Computed values

- elementary step CH3CH(CH2)OH* + * → CH2CH(CH2)OH* + H* on Ir(111): RPBE//rev-vdW-DF2 activation barrier from the adsorbed reactant 0.91 eV
- ring opening of adsorbed cyclo[SiSiSi] to adsorbed SiSiSi on Ru(0001): r2SCAN+rVV10//rev-vdW-DF2 (remark: not checked against measurements; an adsorbate's atoms are at most weakly bonded to each other) reaction energy (each species adsorbed separately) 0.26 eV
- Ga-Zn-O in the amorphous phase (Ga:Zn at. ratio 2:1), Ga atom (bonded to 4 O; 3.19 Å from the defect) at an O vacancy holding one H (charge +1; as H on metal; the missing O was bonded to 2 Ga and 1 Zn; nearest metals Ga at 1.8 Å, Zn at 2.0 Å, Ga at 2.5 Å, Zn at 3.1 Å and Ga at 3.3 Å): LAK on r2SCAN geometries (remark: such values missed their lab check; a learned potential made the glass) quadrupole coupling C_Q of ⁷¹Ga -15.2 MHz
- AlMe2(OiPr) adsorbed on Si(111), with one H on each top Si atom, molecularly adsorbed at 0.87 per nm²: r2SCAN+rVV10 shortest bond from adsorbate Al to surface H 2.20 Å
- MFM capacitor at 0 V (ferroelectric: Pca21 Hf0.5Zr0.5O2 (001), both electrodes: Ni (001)), 8-cation-layer film, cation-ordered, fcc Ni electrodes strained to the film's lattice, monodomain, sharp interfaces, polarization referenced to the cubic fluorite phase: RPBE on r2SCAN+rVV10 geometries (remark: not checked against measurements) out-of-plane electric field in the film (negative if it opposes the polarization) 1.0 MV/cm
- O2 adsorbed on bare θ-TaN(0001), ending in Ta, coverage 1.12 per nm², reacted: split into 2 × O (on Ta), 1 O-O bond opened: r2SCAN+rVV10 (remark: this method missed its lab check; the surface is metastable, as it has a lower form) reactive adsorption energy from the gas (negative if exothermic) -11.57 eV
- argutite (GeO2), F incorporated on the O sublattice next to a Ge vacancy, charge -2, spin 1/2, about Cs symmetry, nucleus: Ge with 6 O at 1.77 to 1.95 Å, 3.36 Å from the atom with the most spin, mean of 2 alike: PBEsol on HSE06 geometries (remark: the isotropic part lacks core polarization) isotropic ⁷³Ge hyperfine coupling a 2.22 MHz, axial ⁷³Ge hyperfine coupling b (A∥ = a + 2b) -0.04 MHz
- the aqueous cleavage of the Si-O bond of Si(OH)3-OPO(OH)2 (a cluster model of phosphosilicate glass) by F⁻, 3 further explicit waters, etchant at 1 mol/L, associative path: r2SCAN-D4/SMD//B3LYP-D4 (remark: this method missed its lab check) Gibbs energy of the reactant complex relative to the separated reactants (25 °C) -42.5 kJ/mol, Gibbs energy of the first transition state relative to the separated reactants (Si-F forms and H transfer, 25 °C) -11.9 kJ/mol, Gibbs energy of the intermediate relative to the separated reactants (adduct, 25 °C) -45.5 kJ/mol, Gibbs energy of the second transition state relative to the separated reactants (Si-O breaks, 25 °C) -38.3 kJ/mol, Gibbs energy of the product complex relative to the separated reactants (25 °C) -58.7 kJ/mol
- amorphous oxide with a metal composition of In:Ga:Zn = 1:2:1, O atom (bonded to 1 In, 2 Ga and 1 Zn; 2.79 Å from the defect) at an O vacancy holding two H (charge +2; as one H on metal and a hydroxyl; the missing O was bonded to 1 In, 2 Ga and 1 Zn; nearest metals Zn at 1.8 Å, In at 2.0 Å, Ga at 2.4 Å, Ga at 2.8 Å and Ga at 3.2 Å): r2SCAN meta-GGA (remark: such values missed their lab check; a learned potential made the glass; includes a lasting rearrangement of the glass; the sign means little, as η is near 1) quadrupole coupling C_Q of ¹⁷O -2.61 MHz, field-gradient asymmetry η 0.94
- Eu-substituted m-phase HfO2 (P21/c) with a Eu cation fraction of 6.25% and a compensating O-vacancy fraction of 1.56%, unstressed, disorder represented by a single Hf30Eu2O63 quasirandom cell: GGA-PBEsol (remark: not checked against measurements) shortest edge of the pseudocubic cell 5.140 Å, middle edge of the pseudocubic cell 5.189 Å, longest edge of the pseudocubic cell 5.305 Å
- second transition state in the aqueous oxidation of the In-Sb bond of In(OH)2(H2O)-SbH2 (a cluster model of InSb) by H2O2, 3 further explicit waters, etchant at 1 mol/L, multistep oxidation; at this point: Sb-O forms, In-Sb breaks, O-O breaks and H transfer: ωB97M-V/SMD//B3LYP-D4 (remark: probably too high, as this functional overestimates saddles with a long O-O bond) In-Sb Wiberg bond order (bond to the leaving group) 0.61, intrinsic atomic orbital charge on the central In 1.35 e, intrinsic atomic orbital charge on the leaving Sb 0.21 e
- TiSi [Pnma], free-standing 0.33 nm thick (100) film, 4 atomic layers, both faces Ti-terminated and cut 0.86 Å above the next Si layer: r2SCAN meta-GGA (remark: not checked against measurements) excess energy over the bulk crystal (0 K) 1.365 eV/atom, excess energy per nominal surface area (0 K) 2.41 J/m²